First-principles data

4H-silicon carbide, Be_Si–Sc_Si center, energetically preferred configuration in each charge state; HSE06 (remark: its two charges lie on unlike sites or axes; it may have changed its form; not checked against measurements); Fermi level above E_V at which the stable charge state changes between -1 and -2, with +2% biaxial strain in the (001) plane: 0.676 eV